crystal & symmetry & system & method & result \\
\hline
Mg$_{2}$PtO$_{4}$ (magnesium platinum oxide) & Imma & - & DFT-PBEsol & minimum optical phonon frequency ω$_{min}$ at the Γ point (imaginary modes negative) 134.3 cm⁻¹; average lattice thermal conductivity at 300 K 38.92 W/(m K); κ$_{l}$,avg (300 K, no isotope scattering) 39.67 W/(m K) \\
Nb$_{2}$AsP & Pc & +1.8% [100]/[010] shear strain & PET-OMat-S+D3(BJ) (machine-learned potential) & minimum optical phonon frequency ω$_{min}$ at the Γ point (imaginary modes negative) 137.6 cm⁻¹ \\
δ-gallium(II) selenide & - & uniaxially strained by -1% along [11$\bar{2}$0] & r2SCAN+D3(BJ) & minimum optical phonon frequency ω$_{min}$ at the Γ point (imaginary modes negative) 12.26 cm⁻¹ \\
Mn$_{4}$Pt$_{3}$Ni intermetallic & P4/mmm & - & DFT-PBEsol & minimum optical phonon frequency ω$_{min}$ at the Γ point (imaginary modes negative) 61.94 cm⁻¹ \\
YPdAg$_{4}$ intermetallic & R3m & - & MACE-MPA-0 (machine-learned potential) & minimum optical phonon frequency ω$_{min}$ at the Γ point (imaginary modes negative) 30.79 cm⁻¹ \\
LuScTe$_{2}$BrCl & Pmm2 & +3% (001) biaxial strain, out-of-plane dimension fixed & HSE06+D3 & minimum optical phonon frequency ω$_{min}$ at the Γ point (imaginary modes negative) 50.71 cm⁻¹ \\
tetragonal TaMoRu4Pt2 & I4/mmm, #139 & - & SevenNet-l3i5 (machine-learned potential) & minimum optical phonon frequency ω$_{min}$ at the Γ point (imaginary modes negative) -73.07 cm⁻¹ \\
InAlTe$_{2}$ (indium aluminum telluride) & Cc & - & PET-OMAD-S (machine-learned potential) & minimum optical phonon frequency ω$_{min}$ at the Γ point (imaginary modes negative) 24.18 cm⁻¹ \\
CaLuZn intermetallic & I4mm & - & DFT-PBEsol & minimum optical phonon frequency ω$_{min}$ at the Γ point (imaginary modes negative) 113.0 cm⁻¹; ρ$_{ph}$(300 K) in the ab plane 46.47 μΩ·cm; phonon-limited resistivity along the c axis at 300 K 47.65 μΩ·cm; electron-phonon coupling parameter 0.351; electron mean free path λ (300 K) 4.106 nm \\
TiWV$_{2}$Ge$_{2}$ (titanium tungsten vanadium germanide) & P4mm & - & hybrid DFT (HSE06) & minimum optical phonon frequency ω$_{min}$ at the Γ point (imaginary modes negative) 97.56 cm⁻¹ \\
tetragonal KBiF4 & I4_1/amd, #141 & - & hybrid DFT (HSE06) & minimum optical phonon frequency ω$_{min}$ at the Γ point (imaginary modes negative) -112.6 cm⁻¹ \\
CoAg$_{5}$ intermetallic & Cmmm & at the lattice parameters of PtAg$_{5}$ & DFT-PBEsol & minimum optical phonon frequency ω$_{min}$ at the Γ point (imaginary modes negative) 92.69 cm⁻¹ \\